DFT results

(001)-oriented NiFe surface in #51, film 4.3 angstroms in thickness; MACE-MPA-0 (machine-learned potential); γ_surf: 2.0 J m⁻²
(100)-oriented La2Ni2Ga3Al surface in #65, film 4.2 angstroms in thickness; r2SCAN (remark: doubtful: it includes the strain energy of another functional's geometry); γ_surf: 1.3 J m⁻²
AlSb in F-43m, (110) surface, 13.1 Å film; optB86b-vdW (remark: doubtful: it includes the strain energy of another functional's geometry); γ_surf: 0.7 J m⁻²
(110)-oriented PtNiAl2 surface in #47, film 8.5 angstroms in thickness; PBEsol (remark: doubtful: it includes the strain energy of another functional's geometry); γ_surf: 1.7 J m⁻²
chalcopyrite CuAlS2 in I-42d, (110) surface, 5.7 Å film; LDA; γ_surf: 0.7 J m⁻²
(11-20)-oriented ZrTiCS surface in #160, film 6.7 angstroms in thickness; vdW-DF-cx (remark: doubtful: it includes the strain energy of another functional's geometry); γ_surf: 2.5 J m⁻²
In2PSb in R3m, (11-20) surface, 4.4 Å film; PET-OMAD-S (machine-learned potential); γ_surf: 0.4 J m⁻²
(11-20)-oriented AgGaNBr surface in #160, film 10.0 angstroms in thickness; r2SCAN; γ_surf: 0.3 J m⁻²
(001)-oriented FeMoSi2 surface in #4, film 4.7 angstroms in thickness; PBEsol; γ_surf: 2.6 J m⁻²
(11-20)-oriented TiMoC surface in #156, film 4.5 angstroms in thickness; PET-OMAD-S (machine-learned potential); γ_surf: 3.2 J m⁻²
(110)-oriented manganese sulfide surface in #225, film 8.5 angstroms in thickness; PBEsol (remark: doubtful: it includes the strain energy of another functional's geometry); γ_surf: 0.9 J m⁻²
(010)-oriented orthorhombic magnesium silicon nitride surface in #33, film 16.2 angstroms in thickness; optB88-vdW (remark: doubtful: it includes the strain energy of another functional's geometry); γ_surf: 2.3 J m⁻²
B2 CoAl in Pm-3m, (110) surface, 4.0 Å film; MEAM (force field); γ_surf: 1.5 J m⁻²
(010)-oriented LiB2C4 surface in #38, film 11.8 angstroms in thickness; PBEsol; γ_surf: 3.7 J m⁻²
(0001)-oriented SrCd2As2 surface in #164, film 7.3 angstroms in thickness; PBEsol; γ_surf: 0.5 J m⁻²
(100)-oriented Co2ZrSi2 surface in #139, film 3.7 angstroms in thickness; PBEsol; γ_surf: 2.7 J m⁻²
(10-11)-oriented PtTe surface in #166, film 10.1 angstroms in thickness; PW91 (remark: doubtful: it includes the strain energy of another functional's geometry); γ_surf: 0.8 J m⁻²
(11-20)-oriented Al2AsBi surface in #160, film 6.3 angstroms in thickness; LDA; γ_surf: 0.6 J m⁻²
TiO2(B) in C2/m, (100) surface, 11.7 Å film; Buckingham (force field); γ_surf: 1.2 J m⁻² [experiment: TiO2 (rutile, P42/mnm): mean surface energy = 2.2 J/m² (calorimetry)]
(100)-oriented TaRe surface in #65, film 9.4 angstroms in thickness; LDA; γ_surf: 3.9 J m⁻²
Cd2ZnS2Se in I-4m2, (100) surface, 4.1 Å film; vdW-DF-cx (remark: doubtful: it includes the strain energy of another functional's geometry); γ_surf: 0.5 J m⁻²
(111)-oriented L12 NbZn3 surface in #221, film 6.8 angstroms in thickness; PET-OMat-S (machine-learned potential); γ_surf: 1.7 J m⁻²
(11-20)-oriented CdZnSSe surface in #160, film 4.0 angstroms in thickness; PBE (remark: doubtful: it includes the strain energy of another functional's geometry); γ_surf: 0.2 J m⁻²
K4BePAs in R3m, (11-20) surface, 11.3 Å film; RPBE+D3 (remark: doubtful: it includes the strain energy of another functional's geometry); γ_surf: 0.4 J m⁻²
TiNiGe in Pnma, (001) surface, 7.1 Å film; PBEsol; γ_surf: 2.6 J m⁻²
(100)-oriented CaAg surface in #63, film 4.1 angstroms in thickness; PET-OMat-S (machine-learned potential); γ_surf: 0.6 J m⁻²
(010)-oriented PtPdGeSi surface in #11, film 7.2 angstroms in thickness; PBE (remark: doubtful: it includes the strain energy of another functional's geometry); γ_surf: 1.3 J m⁻²
(110)-oriented Co2Pd surface in #139, film 3.7 angstroms in thickness; PBE; γ_surf: 1.9 J m⁻²
(110)-oriented BeCo2Si surface in #225, film 9.4 angstroms in thickness; LDA (remark: doubtful: it includes the strain energy of another functional's geometry); γ_surf: 2.8 J m⁻²
(001)-oriented rock-salt magnesium telluride surface, film 14.9 angstroms in thickness; LDA (remark: doubtful: it includes the strain energy of another functional's geometry); γ_surf: 0.4 J m⁻²
(100)-oriented tetragonal lithium indium oxide surface, film 10.8 angstroms in thickness; PBE (remark: doubtful: it includes the strain energy of another functional's geometry); γ_surf: 0.6 J m⁻²
(11-20)-oriented ordered In0.5Al0.5P surface in #156, film 6.0 angstroms in thickness; PET-OMat-S (machine-learned potential); γ_surf: 0.6 J m⁻²